Calculated properties

- Ag2CdSnTe4 (silver cadmium tin telluride) [I-4]: DFT-HSE06 computed smallest direct gap 0.75 eV